hydroxylated monoclinic HfO<sub>2</sub>(-111) surface (2.3 terminal OH/nm², 2.3 bridging OH/nm²), F atom (in FN; bonded to N) of reacted NF3 (split into FN (on O) and 2 × F (on Hf)), adsorption density 0.76 nm⁻² by r2SCAN ΔSCF on r2SCAN+rVV10 geometries (remark: not checked against measurements; other products may be lower) => initial-state part of the F 1s shift (relative to F bonded to N in gaseous NF3) -1.54 eV